Calculated properties

| Formula | Symmetry | Functional | Formation enthalpy [eV atom⁻¹] |
|---|---|---|---|
| Li2Tl2NpS4 | C2/m | r2SCAN | -1.3 |
| KTlGa2I4 | P2/m | r2SCAN+rVV10 | -0.7 |
| TaVPt2 | P4/mmm | r2SCAN | -0.7 |
| Ni3RhGe2 | Pmc21 | r2SCAN | -0.3 |
| BaCaAuSb | F-43m | r2SCAN+rVV10 | -1.0 |
| ceric molybdate | P-3m1 | r2SCAN+rVV10 | -2.5 |
| Sr4PdIr2O9 | P1 | r2SCAN | -2.0 |
| MgHfRh4Zn2 | P4/mmm | r2SCAN | -0.7 |
| La2Rh3CuAl4 | P-4m2 | r2SCAN | -0.8 |
| SrMgIrGe2 | I-4m2 | r2SCAN | -0.5 |
| YMg3Pd | P21/m | r2SCAN | -0.4 |
| LaAcO2(O2) | Cm | r2SCAN | -3.1 |